GGA-PBEsol gives an ordered alloy with B substituting for 1 of 2 Al atoms in AlN [#186] (wurtzite, charge-neutral AlBN2 supercell, space group P3m1, B occupying entire (0001) planes, uniaxial tension along [0001], other stress components relaxed) a true tensile stress at 1% strain of 5.92 GPa, a true tensile stress at 2.5% strain of 14.6 GPa, a true tensile stress at 5% strain of 28.1 GPa, a true tensile stress at 7.5% strain of 39.6 GPa, a true tensile stress at 10% strain of 48.5 GPa and a true tensile stress at 12.5% strain of 54.1 GPa.